{"compound": "Pd(001)/Si3N4(10−10) (α-silicon nitride structure) stack", "method": "r2SCAN+rVV10", "interfacial distance [Å]": 1.58}
{"compound": "Sn(100)/AlF3(10−10) (rhombohedral trifluoride type) stack", "method": "r2SCAN+rVV10", "interfacial distance [Å]": 2.92}
{"compound": "Au(111) on YVO4(100) (zircon structure)", "method": "r2SCAN+rVV10", "interfacial distance [Å]": 2.25}
{"compound": "Ir(111) on SrF2(110) (fluorite structure)", "method": "r2SCAN+rVV10", "interfacial distance [Å]": 2.22}
{"compound": "TiN(001)/Al2O3(0001) (corundum structure) stack", "method": "r2SCAN+rVV10", "interfacial distance [Å]": 2.18}
{"compound": "Nb(110)/Ga2O3(100) (β-gallia structure) stack", "method": "r2SCAN+rVV10", "interfacial distance [Å]": 1.18}
{"compound": "Ag(111) on BaO-ended BaSnO3(001) (cubic perovskite structure)", "method": "r2SCAN+rVV10", "interfacial distance [Å]": 2.96}
{"compound": "Ga(010)/HfO2(001) (baddeleyite structure) stack", "method": "r2SCAN+rVV10", "interfacial distance [Å]": 1.67}
{"compound": "Ni(001)/RuO2(110) (rutile type) stack", "method": "r2SCAN+rVV10", "interfacial distance [Å]": 1.24}
{"compound": "Rh(001)/Al2O3(0001) (corundum structure) stack", "method": "r2SCAN+rVV10", "interfacial distance [Å]": 2.08}
{"compound": "Ag(001)/TiO2(110) (rutile structure) stack", "method": "r2SCAN+rVV10", "interfacial distance [Å]": 1.89}
{"compound": "Nb(110)/B-terminated ReB2(0001) (rhenium diboride type) stack", "method": "r2SCAN+rVV10", "interfacial distance [Å]": 1.64}